First-principles data

ReB2-type MnB₂ by DFT-PBEsol -> theoretical density 5.62 g cm⁻³, density of states at the Fermi energy 0.31 per eV per atom; vs experiment: MnB2 (hexagonal, P6/mmm): density = 5.3 g/cm³ (298 K)
baryte (BaSO₄) by evGW0 from r2SCAN -> lowest direct quasiparticle bandgap at the evGW₀ level 9.99 eV
La₂CuInSe₃S₂ (space group Cmc2₁) by r2SCAN+rVV10 -> magnetization M 0.00 μB/atom
VP2O7 (space group C2/c) by r2SCAN+U -> calculated Eg^dir 2.59 eV
CsHo₃Te₅ (space group Pnma) by r2SCAN+rVV10 -> compression modulus 27 GPa
HgAu₂S₂ (space group C2/m) by r2SCAN+rVV10, under hydrostatic pressure -> bulk modulus B under hydrostatic conditions 32 GPa
KBaGaTe₅ (space group I4/mcm) by r2SCAN+rVV10 -> mean sound velocity (Debye average) 1.90 km s⁻¹, max. P-wave velocity VP over all directions 3.48 km s⁻¹, speed of the slowest acoustic mode in its slowest direction 1.49 km s⁻¹, characteristic acoustic impedance of the polycrystalline material 16.4 MRayl, amorphous limit of the lattice thermal conductivity at 300 K from the Cahill model 0.34 W m-1 K-1
Mg2PtBr2 (space group P-3m1) by r2SCAN+rVV10 -> theoretical density 5.87 g cm⁻³, E_compound − E_competing phases 343 meV atom⁻¹, cohesive energy of the solid 3.58 eV atom⁻¹, density of states at the Fermi energy 0.03 per eV per atom